Calculated properties

CaAl2Si2O8 (space group P-3c1)
functional: r2SCAN
incompressibility: 105 GPa
experiment: CaAl2Si2O8 (anorthite P-1): bulk modulus 81 GPa (single crystal, isothermal, K' fixed at 4, Al-Si order parameter 0.82, single-crystal X-ray diffraction)

CaYCu2Sn2 (space group P3m1)
functional: r2SCAN
incompressibility: 59 GPa

VOF (vanadium(III) oxyfluoride) (space group I4/m)
functional: r2SCAN+U
incompressibility: 98 GPa

Cl4Cs2Ge (space group Cmcm)
functional: r2SCAN+rVV10
incompressibility: 17 GPa

Fe4NiRh (space group P3m1)
functional: r2SCAN
incompressibility: 190 GPa

HgMgNa3O6Sb (space group C2)
functional: r2SCAN
incompressibility: 96 GPa

As3In2IrSr2 (space group P-6m2)
functional: r2SCAN
incompressibility: 65 GPa

PrCu2Al3 (space group P6/mmm)
functional: PBEsol
incompressibility: 103 GPa

NaCr(SeO3)2 (space group P3)
functional: r2SCAN+U
incompressibility: 48 GPa

Cs3Ge2Pb2Rb (space group C2)
functional: r2SCAN+rVV10
incompressibility: 13 GPa

LaO6SbSi (space group P312)
functional: r2SCAN
incompressibility: 165 GPa

FLa4NO2Te2 (space group C222)
functional: r2SCAN
incompressibility: 67 GPa

CTiV4 (space group I4/mmm)
functional: PBEsol
incompressibility: 211 GPa

Al3Ga2Lu3O12 garnet
functional: r2SCAN
incompressibility: 190 GPa

P3PaSr2 (space group C2/m)
functional: r2SCAN+rVV10
incompressibility: 67 GPa

GePo (space group P213)
functional: r2SCAN+rVV10
incompressibility: 30 GPa

ordered Ta0.5Nb0.5C (space group P4/mmm)
functional: r2SCAN
incompressibility: 326 GPa

BiLuO4 (space group Cmmm)
functional: r2SCAN
incompressibility: 158 GPa

BeSe3Si (space group Cc)
functional: r2SCAN
incompressibility: 40 GPa

Al2BeO6Si (space group Pnma)
functional: r2SCAN
incompressibility: 252 GPa

Cs4O4Sn (space group C2/c)
functional: r2SCAN
incompressibility: 31 GPa

O6PbW2 (space group Fm-3m)
functional: r2SCAN
incompressibility: 239 GPa

AgCu2O12Sr2V3 (space group I41/a)
functional: r2SCAN
incompressibility: 96 GPa

ordered ZnSb1.5As0.5 (space group P41)
functional: r2SCAN
incompressibility: 48 GPa